DFT results

Si (elemental silicon), defect pair of substitutional Al and substitutional Al, charge -1, spin 1/2, about D3d symmetry, nucleus: Si with 4 Si at 2.35 to 2.36 Å, 7.59 Å from the atom with the most spin, mean of 6 alike by DD-PBE0 on HSE06 geometries => spin-up minus spin-down electron count in the atom's Voronoi cell 0.006 electrons